Computed values

| formula | system | theory | remark | result |
|---|---|---|---|---|
| bare Cu(111) slab | H2 adsorbed on a full inhibitor layer of butanoic acid (bound by nPrCOOH → C4H7O2* + ½ H2; 6.1 per nm²), 1.48 nm² cell, gas at 10 Pa | transition-state theory on r2SCAN+rVV10 | this method missed its lab check on layers' densities and losses | log10(equilibrium coverage) of the molecularly adsorbed species at 250 °C, as a fraction of sites and with reactions neglected -9.8 |
| a-SiO2 with a surface OH coverage of 4.1 per nm² | MoO2Cl2 adsorbed on a full inhibitor layer of phenylphosphonic acid (bound by PhPO3H2 + OH* → PC6H6O3* + H2O; 3.4 per nm²), 1.45 nm² cell, gas at 10 Pa | transition-state theory on r2SCAN+rVV10 | not checked against measurements; one patch of a glass that a learned potential made; the slab has a lower form; with estimated vibrations | log10(equilibrium coverage) of the molecularly adsorbed species at 400 °C, as a fraction of sites and with reactions neglected -6.1 |
| clean TiN(100) surface | MoCl5 adsorbed on a full inhibitor layer of iodoethane (bound by EtI → C2H5* + I*; 1.7 per nm²), 1.78 nm² cell, gas at 10 Pa | transition-state theory on rev-vdW-DF2//r2SCAN+rVV10 | not checked against measurements; its electronic state is in doubt; the inhibitors move aside, over an unknown barrier; with estimated vibrations | log10(equilibrium coverage) of the molecularly adsorbed species at 400 °C, as a fraction of sites and with reactions neglected 0.0 |
| bare W(110) slab | MoCl5 adsorbed on a full inhibitor layer of butylsilane (bound by SiH3(nBu) → SiC4H11* + ½ H2; 4.7 per nm²), less one molecule per cell,, 1.48 nm² cell, gas at 10 Pa | transition-state theory on rev-vdW-DF2//r2SCAN+rVV10 | not checked against measurements; the adsorbed precursor is ionized, so this holds only at about one per cell; the reference layer relaxed to a lower form; with estimated vibrations | log10(equilibrium coverage) of the molecularly adsorbed species at 400 °C, as a fraction of sites and with reactions neglected -1.5 |
| amino-functionalized HfO2(001) (monoclinic phase, μ-NH2 coverage 3.8/nm², μ-OH coverage 3.8/nm²) | HfCl4 adsorbed on a full inhibitor layer of butanethiol (bound by BuSH + NH2* → C4H9S* + NH3; 3.8 per nm²), 1.06 nm² cell, gas at 10 Pa | transition-state theory on r2SCAN+rVV10 | not checked against measurements; the slab has a lower form; with estimated vibrations | log10(equilibrium coverage) of the molecularly adsorbed species at 250 °C, as a fraction of sites and with reactions neglected -10.1 |
| bare Ru(0001) slab | HfCl4 adsorbed on a full inhibitor layer of ethanol (bound by EtOH → C2H5O* + ½ H2; 5.7 per nm²), 1.57 nm² cell, gas at 10 Pa | transition-state theory on r2SCAN+rVV10 | not checked against measurements; it binds more strongly between the inhibitors; with estimated vibrations | log10(equilibrium coverage) of the molecularly adsorbed species at 250 °C, as a fraction of sites and with reactions neglected -9.9 |